| formula | system | method | remark | result |
|---|---|---|---|---|
| saddle point for the gas-phase ZrCl4 + SiHCl3 → Zr(SiCl3)Cl3 + HCl silylation reaction | reaction path with spin multiplicity 1 | ωB97X-D3(BJ) | - | H-Cl distance (forming bond) 1.43 Å; H-Cl Mayer bond order (forming bond) 0.59 |
| the transition state of the gas-phase silylation MoCl5 + SiH2Cl2 → Mo(SiHCl2)Cl4 + HCl | doublet path | ωB97X-V | - | H-Cl distance (forming bond) 1.58 Å; H-Cl Mayer bond order (forming bond) 0.38 |
| saddle point for the gas-phase InCl3 + SiH4 → In(SiH3)Cl2 + HCl silylation reaction | reaction path with spin multiplicity 1 | ωB97X-D3(BJ) | - | H-Cl distance (forming bond) 1.59 Å; H-Cl Mayer bond order (forming bond) 0.45 |
| the transition state of the gas-phase silylation MoO2Cl2 + SiH2Cl2 → MoO2(SiHCl2)Cl + HCl | singlet path | ωB97X-D3(BJ) | - | H-Cl distance (forming bond) 1.43 Å; H-Cl Mayer bond order (forming bond) 0.58 |
| protolysis transition state (MoCl4 + (CH3)3CNH2 → Mo((CH3)3CNH)Cl3 + HCl, gas phase) | via the spin-triplet route | ωB97X-D3(BJ) | - | H-Cl distance (forming bond) 1.36 Å; H-Cl Mayer bond order (forming bond) 0.78 |
| saddle point for the gas-phase ZrCl4 + SiH2Cl2 → Zr(SiHCl2)Cl3 + HCl silylation reaction | reaction path with spin multiplicity 1 | ωB97X-D3(BJ) | - | H-Cl distance (forming bond) 1.40 Å; H-Cl Mayer bond order (forming bond) 0.63 |
| reactant-side complex in the gas-phase protolytic ligand exchange NbCl5 + (CH3)2NNH2 → Nb(CH3N(CH3)NH)Cl4 + HCl | in the singlet electronic state | ωB97X-D3(BJ) | - | H-Cl distance (bond that the reaction forms) 2.62 Å; H-Cl Mayer bond order (bond that the reaction forms) 0.00 |
| gas-phase TS connecting the reactants WCl5 and C6H5OH with the products W(OC6H5)Cl4 and HCl | doublet path; second reactant: a molecular model of a phenolic hydroxyl; surface modeled: an oxidised carbon mask, or a resist | ωB97X-D3(BJ) | - | H-Cl distance (forming bond) 1.45 Å; H-Cl Mayer bond order (forming bond) 0.66 |
| InCl3···SiHCl3 precursor complex on the gas-phase silylation pathway to In(SiCl3)Cl2 + HCl | in the singlet electronic state | ωB97X-D3(BJ) | - | H-Cl distance (bond that the reaction forms) 3.12 Å; H-Cl Mayer bond order (bond that the reaction forms) 0.00 |
| protolysis transition state (MoCl4 + (CH3)2NNH2 → Mo(CH3N(CH3)NH)Cl3 + HCl, gas phase) | via the spin-triplet route | ωB97X-D3(BJ) | - | H-Cl distance (forming bond) 1.36 Å; H-Cl Mayer bond order (forming bond) 0.79 |
| activated complex in the gas-phase protolytic reaction between InCl3 and HI that yields InCl2I and HCl | reaction path with spin multiplicity 1 | ωB97X-D3(BJ) | - | H-Cl distance (forming bond) 1.73 Å; H-Cl Mayer bond order (forming bond) 0.30 |
| transition state of the gas-phase reaction HfCpCl3 + SiH(OSiH3)3 → Hf(Si(OSiH3)3)CpCl2 + HCl | singlet path; second reactant: a molecular model of a hydride; surface modeled: silica | ωB97X-D3(BJ) | another of the model's groups binds in the highest saddle, which may lie too low | H-Cl distance (forming bond) 1.36 Å; H-Cl Mayer bond order (forming bond) 0.71 |
| the transition state of the gas-phase protolysis BCl3 + HCOOH → BCl2OCHO + HCl | singlet path | ωB97X-D3(BJ) | - | H-Cl distance (forming bond) 1.40 Å; H-Cl Mayer bond order (forming bond) 0.72 |
| TS of SiCl(CH3)3 + Si(NH2)(OSiH3)3 → Si(CH3)3(NHSi(OSiH3)3) + HCl (gas phase) | singlet path, step 1 of 2; second reactant: a molecular model of an amino group on oxide; surface modeled: silicon oxynitride | ωB97X-D3(BJ) | - | H-Cl distance (bond that the reaction forms) 2.48 Å; H-Cl Mayer bond order (bond that the reaction forms) 0.00 |
| the transition state of the gas-phase protolysis Ni(tmeda)Cl2 + HCOOH → Ni(tmeda)(HCOO)Cl + HCl | triplet path; tmeda: tetramethylethylenediamine | ωB97X-D3(BJ) | - | H-Cl distance (forming bond) 1.33 Å; H-Cl Mayer bond order (forming bond) 0.84 |
| reactant-side complex in the gas-phase protolytic ligand exchange TaCl5 + HN(CH3)2 → Ta(N(CH3)2)Cl4 + HCl | in the singlet electronic state | ωB97X-D3(BJ) | - | H-Cl distance (bond that the reaction forms) 2.72 Å; H-Cl Mayer bond order (bond that the reaction forms) 0.00 |